Computed values

## adsorbed Cl atom on an isolated WS₂ monolayer (2H polytype) with both in-plane lattice constants expanded by 2%
HSE results
remark: not checked against measurements
E_form (neutral, from Cl₂ gas): 0.79 eV

## zinc-blende GaP, Zn–vacancy pair moving on the Ga sublattice, path: the lowest for long-range travel, charge -4
r²SCAN results
remark: the pair may not be bound; a rival form or path lies close; not checked against measurements
lowest eigenvalue of the saddle-point elastic dipole tensor relative to the orientation-averaged ground state (positive for lattice expansion): -3.9 eV
intermediate principal component of the activation elastic dipole, saddle point minus orientation-averaged ground state (positive if it expands the crystal): -0.7 eV
maximum eigenvalue of the elastic dipole difference P_saddle − ⟨Pgs⟩, with ⟨ ⟩ the average over orientations (positive = expansive): 5.5 eV

## the reaction CH2CHN(CH2)CH2* → CH2CHNCH2* + CH2* on Al-terminated Ni2Al3(10-11)
harmonic transition-state theory on rev-vdW-DF2 results
remark: this method missed its lab check on barriers
log10 of the rate constant of the forward reaction in s⁻¹ at 200 °C: -2.3
log10 of the rate constant of the forward reaction in s⁻¹ at 300 °C: 0.6
log10 of the rate constant of the forward reaction in s⁻¹ at 400 °C: 2.6
lg(k_rev/s⁻¹) at 300 °C, site-normalised, unit coverages: -8.8

## aqueous [As(C3H3O4)2(OH)4]⁻, octahedral, singlet, ligand bound by 2 carboxyl O, protonated at carboxyl O ×2; ligand, in any protonation state: malonate
ωB97M-V/SMD//B3LYP-D4 with no outer waters results
WBI(As–O_carboxyl): 0.40
smallest As–O(hydroxide) Wiberg bond index (WBI): 0.67
largest As–O(hydroxo) Wiberg bond index: 0.71

## molybdenite (MoS₂) (space group P6₃/mmc, #194), O–Cl defect pair (O_{S}–Cl_{S}), 2H polytype, at the measured lattice, charge 0, Cs symmetry, atom: the defect's O, with 3 Mo as neighbours
r²SCAN results
ωE (stiffest axis, all other atoms clamped): 493 1/cm
Einstein wavenumber along the intermediate principal axis (all other atoms fixed): 477 1/cm
lowest principal Einstein frequency of the atom with the rest of the lattice held fixed: 475 1/cm

## zinc-blende SiGe, vacancy–P defect pair (Va_{Ge}–P_{Ge}), ordered alloy, total magnetic moment 1 μB for q = 0 and 0 μB for q = -1
DD-r2SCAN results
remark: the same atoms are lower as another defect; it has rearranged away from the named sites; a lower electronic state was found; one vibration describes it poorly; such values missed their lab check
effective phonon energy at charge 0, 0/-1 configuration coordinate: 12 meV
dimensionless Huang–Rhys coupling constant S for the defect relaxing in charge state -1 from its charge 0 geometry: 18
effective phonon energy at charge -1, 0/-1 configuration coordinate: 12 meV
free-to-bound emission linewidth at 0 K (electron capture in charge state 0): 0.04 eV

## β-Ga2O3 (space group C2/m), C on O's site next to a vacancy of O, on the O site with 4 Ga neighbours at a mean 2.01 Å and the O site with 3 Ga neighbours at a mean 1.87 Å, net spin 0 μB at charge +2 and 1 μB at charge +1, in a metastable form at charge +1
r²SCAN results
remark: one charge is never the lowest (negative U); one vibration describes it poorly; such values missed their lab check
dimensionless Huang–Rhys coupling constant S for the defect relaxing in charge state +2 from its charge +1 geometry: 57
effective phonon energy at charge +2, +2/+1 configuration coordinate: 33 meV
effective phonon energy at charge +1, +2/+1 configuration coordinate: 21 meV

## rocksalt-structured GaN with 8.33% of its cation sites taken by Be and 8.33% by Si, no applied stress, one SQS realization with cell contents Ga₄₀Be₄Si₄N₄₈
HSE06 on r2SCAN+rVV10 geometries results
remark: the same calculation in r2SCAN+rVV10 missed its lab check
energy relative to the wurtzite-type (B4) structure: 920.8 meV per formula unit

## the reaction MoF5* → MoF4* + F* on Si-terminated Mo3Si(110) precovered with 8.9 Si per nm², 1.35 nm² cell
r2SCAN+rVV10//rev-vdW-DF2 results
remark: the same calculation in rev-vdW-DF2 missed its lab check on clean surfaces' barriers
activation energy from the adsorbed reactant: 0.33 eV
ETS relative to the gas-phase reactant: -2.08 eV
ΔETS relative to the clean surface (gas-phase reference for both): 0.81 eV

## wurtzite AlN, S–S defect pair (S_{N}–S_{N}), charge -1, spin 1/2, about Cs symmetry, nucleus: Al with 4 N at 1.89 to 1.91 Å, 2.64 Å from the atom with the most spin, mean of 2 alike
PBEsol on HSE06 geometries results
remark: the isotropic part lacks core polarization
isotropic component of the aluminum-27 hyperfine interaction: 13.9 MHz
axial part b of the aluminum-27 hyperfine interaction (A∥ = A_iso + 2b): 7.89 MHz

## N₂O on Mo(110) with 1.7 preadsorbed C₆H₆ per nm², surface cell area 1.75 nm²
optB88-vdW//rev-vdW-DF2 results
remark: the same calculation in rev-vdW-DF2 missed its lab check on clean surfaces; an adsorbed state may be short-lived; it may split as it lands
adsorption energy ΔE_ads (exothermic negative): -3.04 eV

## MoP (space group P-6m2), Cd on P's site
optB86b-vdW on r2SCAN geometries results
remark: not checked against measurements
defect formation energy of dissolved Cd, chemical potentials fixed by bulk Cd and bulk P: 3.83 eV

## corundum (Al₂O₃), Cl–Cl defect pair (Cl_{O}–Cl_{O}), charge +1, spin 1/2, about C1 symmetry, nucleus: O with 4 Al at 1.80 to 2.01 Å, 1.8 Å from the atom with the most spin
PBEsol on HSE06 geometries results
remark: this charge is never the stable one
¹⁷O isotropic hyperfine coupling constant: -66.3 MHz
anisotropic part b of the ¹⁷O hyperfine interaction (A∥ = a_iso + 2b): -4.86 MHz
site spin magnetisation (Voronoi-cell integration): 0.038 electrons

## a-In–Ga–Zn–O with cation ratio In:Ga:Zn = 2:1:2, Zn atom (bonded to 5 O at 2.01 to 2.16 Å), defect-free quenched configuration #5
HSE06 on r2SCAN geometries results
remark: such values missed their lab check; a learned potential made the glass
C_Q (e²qQ/h) of ⁶⁷Zn: 16.9 MHz

## a single Cu adatom at a close-packed step of Au(100)
GGA-PBEsol results
energy change for attachment to the step from the lower terrace, relative to the terrace site: -0.171 eV

## a-In–Ga–Zn–O with cation ratio In:Ga:Zn = 5:1:3, In atom (with a share of the trapped electrons; neighbours O at 2.17, 2.20, 2.25 and 2.36 Å; nearest metal Ga at 2.66 Å; 4.73 Å from the defect) at an O vacancy holding one H (charge -1; as H on metal; the missing O was bonded to 1 In, 1 Ga and 1 Zn; nearest metals Zn at 1.5 Å, In at 2.1 Å, Ga at 2.5 Å, Zn at 3.3 Å and Zn at 3.4 Å)
HSE06 on r2SCAN geometries results
remark: such values missed their lab check, which had only other elements; a learned potential made the glass; it may ionize in a larger cell; metals trap two of the electrons, and in HSE06 such forms are almost never as stable as charge +1; the sign means little, as η is near 1
quadrupole coupling constant C_Q of ¹¹⁵In: -314 MHz
EFG asymmetry parameter η: 0.90